DFT results

r2SCAN meta-GGA predicts that a (100) slab of rock-salt LaO (Fm-3m, #225) has a non-dissociative NH3 adsorption energy with the r2SCAN functional of -0.71 eV.
r2SCAN meta-GGA gives the (10-10) surface of ScP (P63/mmc) a non-dissociative NH3 adsorption energy with the r2SCAN functional of -1.08 eV.